{"compound": "Cl⁻ + NbOCl⁺ ion-pair channel of gas-phase NbOCl2 under electron impact", "method": "B2GP-PLYP-D3(BJ)//ωB97X-D3(BJ)", "remark": "not checked against measurements", "thermochemical threshold at 0 K [eV]": 9.18}
{"compound": "CH3C(CH3)N/TiN(100) with mixed N/Ti termination", "method": "r2SCAN+rVV10//rev-vdW-DF2", "remark": "the same calculation in rev-vdW-DF2 missed its lab check", "energy of formation from CH4(g), NH3(g) and H2(g) [eV]": 2.80}
{"compound": "reaction Pt(acac)2* → Pt(acac)* + acac* on Si-terminated PtSi(011) (axes b < a < c)", "system": "acac: acetylacetonate", "method": "optB88-vdW//rev-vdW-DF2", "remark": "the same calculation in rev-vdW-DF2 missed its lab check; DFT didn't follow the whole path", "forward barrier E_a,fwd, referenced to the adsorbed reactant [eV]": 0.30, "energy of the activated complex relative to the reactant in the gas phase [eV]": -2.01}
{"compound": "diamond cubic Si", "space_group": "Fd-3m", "system": "interstitial vanadium (V, which isn't a vacancy), charge +2, spin 3/2, about Td symmetry, nucleus: V with 10 Si at 2.47 to 2.76 Å, part of the defect and with the most spin", "method": "DD-PBE0 on HSE06 geometries", "remark": "transition-metal guests' couplings missed their lab check; the orbital term is left out, and may be large", "⁵¹V isotropic HFCC [MHz]": -54.2, "vanadium-51 axial hyperfine parameter b (with A∥ = a + 2b) [MHz]": 0.00}